First-principles data

Compound  System  Functional  Remark  Result
α-cristobalite SiO2(101) with 4.9 single silanols per nm²  etch step (*CH2)SiF(CH3)2 + H2O(g) → *CH3 + SiF(CH3)2(OH)(g) (H2O breaking the last Si-C back bond), 1.63 nm² cell  HSE06-D3(BJ)//r2SCAN+rVV10  r2SCAN+rVV10 missed its lab check on barriers  E(TS) − E(adsorbed reactants) 2.33 eV; TS energy relative to isolated reactants 1.69 eV; backward activation energy E_a,b (adsorbed products as reference) 2.85 eV
Ge(100)-(2×1), with one H on each dimer atom  etch step (*Ge)2(*GeH)Ge(NH2) + HF(g) → (*Ge)2GeF(NH2) + *GeH2 (HF breaking the Ge-Ge dimer bond), 1.28 nm² cell  rev-vdW-DF2//r2SCAN+rVV10  r2SCAN+rVV10 missed its lab check on barriers; a higher saddle may lie on the way  E(TS) − E(adsorbed reactants) 1.41 eV; TS energy relative to isolated reactants 0.66 eV; E_a (reverse) 1.16 eV